DFT results

According to rVV10, triclinic C₄H₁₂Sb₁₀S₈ (P1̄, No. 2) (at 2 GPa) has an atomic volume of 19 Å^3/atom. According to r²SCAN, orthorhombic MgPb₃Se₂Te₂ (Cmmm, No. 65) has a crystal density of 7.293 g/cc, a mean NN distance of 3.051 angstrom, an a of 8.780 angstrom, a b lattice parameter of 12.59 angstrom, a c-axis lattice parameter of 4.362 angstrom and a mean distance d_avg of the 6 nearest atoms from the Pb site of 3.157 angstrom. According to DFT-LDA, cubic V₄N (Pm3̄m, No. 221) (+1% biaxial strain in the (110) plane, other dimensions held) has a DOS near EF (about ±0.2 eV) of 1.236 states/eV per atom, an E(ε) − E(0) of 3.726 meV/atom and a mean in-plane normal stress in the tension-positive convention of 4.925 GPa. At the r²SCAN level, B19 WIr (+2.4% uniaxial strain along [001]) shows a DOS near EF (about ±0.2 eV) of 0.650 states/eV per atom, an E(ε) − E(0) of 12.93 meV/atom and a σ (uniaxial, tension positive) of 11.30 GPa. At the GGA-PBEsol level, monoclinic Ca₂ZrSnS₆ (P2₁/c, No. 14) (+1.6% biaxial strain in the (001) plane) shows an atomic volume of 22 Å^3/atom. According to GGA-PBEsol, Co6BGe2 (P-62m) has an a of 6.330 angstrom, a c-axis lattice parameter of 2.710 angstrom, a crystal density of 9.000 g/cc and a mean NN distance of 2.234 angstrom. According to TM, tetragonal ScV₂Al₄ (I4/mmm, No. 139) (at 8 GPa) has a calculated band gap of 0.0 eV. At the PET-OMat-S (machine-learned potential) level, tetragonal ordered Zr₀.₅Ti₀.₅MnCu₄Ga₂ (I4/mmm, No. 139) shows an atomic volume of 14 Å^3/atom. At the HSE level, Cu6Hf2ZrAs6 (P-31m) (remark: doubtful: it includes the strain energy of another functional's geometry) shows an enthalpy of formation of -0.6 eV/atom. At the GGA-PBEsol level, tetragonal NaAlGeSe₄ (I4̄, No. 82) (remark: without LO-TO splitting) shows a highest phonon wavenumber at q = 0 (without LO–TO splitting) of 375 cm⁻¹. According to GGA-PBEsol, rhombohedral Zr₂Nb₃Cr (R3̄m, No. 166) has a DOS near EF (about ±0.2 eV) of 1.539 states/eV per atom. At the HSE level, monoclinic ordered Ti₀.₅Zr₀.₅WC₂ (P2/m, No. 10) shows a DOS near EF (about ±0.2 eV) of 0.228 states/eV per atom. According to GGA-PBEsol, rhombohedral Zn₂Fe₃Ge (R3̄m, No. 166) (spins up-up-down) has a DOS near EF (about ±0.2 eV) of 1.290 states/eV per atom, a spin polarization P close to the Fermi level of -24.68 %, a highest spin moment of any atom of 1.656 Bohr magnetons and a ΔE vs. the FM-start solution of 205.6 meV per Fe atom. At the PET-MAD-S 1.6 (machine-learned potential) level, trigonal Nb₁₀Pb₇ (P3̄1m, No. 162) shows a lowest zone-center optical phonon frequency (negative if imaginary) of 34.54 cm⁻¹. At the r²SCAN level, MgHg2Cd2Te5 (R3m) (on the lattice of MgHg2Zn2Te5) shows a calculated band gap of 0.6 eV. According to PBEsol+SOC, rhombohedral Ti₂CoRuSi₂ (R3m, No. 160) has a DOS near EF (about ±0.2 eV) of 0.700 states/eV per atom.